Computed values

r2SCAN predicts that orthorhombic Ta-Sc-V compound Ta4ScV7 (space group No. 20) (intermediate pair configuration) has a minimum Sc–Sc separation of 4.057 Å.
r2SCAN gives orthorhombic Ti-Sc-Al compound Ti9Sc2Al25 (space group No. 71) (intermediate pair configuration) a minimum Sc–Sc separation of 3.828 Å.
r2SCAN gives orthorhombic Rh-Sc-Sn compound Rh4ScSn7 (space group No. 71) (closely spaced impurity pair) a minimum Sc–Sc separation of 3.526 Å.
r2SCAN gives triclinic Y-Sc-Pd-Ni compound Y11ScPd2Ni2 (space group No. 1) (closely spaced impurity pair) a minimum Sc–Sc separation of 3.440 Å.